Simulation summary

We ran hybrid DFT (HSE06) on LaYAl2O6 (Pmc2_1, #26) and found that its theoretical band-gap energy is 6.51 eV. When Sr2NiO3 (Immm, #71) is calculated with hybrid DFT (HSE06), the ω of the strongest Raman mode in HSE06 is 535 cm⁻¹, the Raman scattering efficiency of the strongest peak above 50 cm⁻¹ (HSE06) is 131.1 10⁻⁹ per cm and steradian, the HSE06-calculated total Raman efficiency S_tot for shifts above 50 cm⁻¹ without LO lines is 190.1 10⁻⁹ per cm and steradian, the strongest-peak-to-total Raman area ratio A_peak/A_total (HSE06) is 69 % and the frequency of the highest optical mode at Γ calculated with the HSE06 hybrid functional, neglecting LO–TO splitting is 554 cm⁻¹. We ran DFT (r2SCAN) on Sc2WC3 (C2/m, #12) and found that its ΔHf is -0.55 eV per atom. When ScMoC2 (P6_3/mmc, #194) is calculated with DFT (PBEsol), the ΔHf is -0.45 eV per atom. We ran r²SCAN+rVV10 on Rb7Th2Se8 (P-1) and found that its ΔHf is -1.59 eV per atom. When the (001) surface of OsSiTe (P21/c) is calculated with r²SCAN+rVV10, the surface energy is 1.47 J m-2. When NaBa6In2O6 (I4/mmm, #139) is calculated with DFT (r2SCAN), the magnetic moment is 0.00 μB/atom. When ZnTiMoO6 (R3) is calculated with r²SCANh, the electronic dielectric constant is 4.74, the frequency of the softest optical mode at the Brillouin-zone center is 158 cm⁻¹ and the highest Γ-point phonon frequency including LO–TO splitting is 895 cm⁻¹. We ran DFT (r2SCAN) on InSb2Se4I (C2/m) and found that its atomic volume is 36.4 Å³/atom. When NiAs-type IrSn (P63/mmc) is calculated with r²SCAN+rVV10, the magnetic moment is 0.00 μB/atom. When a Ti5Sn3(11-22) slab (P6_3/mcm, #193) is calculated with DFT (r2SCAN), the surface energy is 1.57 J m-2. When monoclinic As2Se3 (P21/c) is calculated with r²SCAN+rVV10, the magnetic moment is 0.00 μB/atom. We ran DFT (r2SCAN) on LiHo2O3 (Immm, #71) and found that its energy above the lowest-energy combination of other phases is 112 meV/atom and its density of states at the Fermi level is 0.17 per eV per atom. When K2Na2LiIn5O10 (R-3m, #166) is calculated with hybrid DFT (HSE06), the theoretical band-gap energy is 3.71 eV. When Sc2HfAu6 (I4/mmm, #139) is calculated with DFT (PBEsol), the ρ(300 K) for 8 nm × 8 nm wire is 23.2 μΩ·cm. We ran r²SCAN+rVV10 on La4GeI5 (C2/m, #12) and found that its second-highest principal plasma energy divided by the highest is 0.50, its integrated solar absorptance A_sol of an optically flat surface is 72 %, its visible light transmittance of a film 10 nm thick is 69 %, its plasmonic quality factor −ε1/ε2 at 633 nm is 0.00, its optical reflectivity at a wavelength of 633 nm is 18 % and its ΔR between polarizations at 633 nm is 6 points.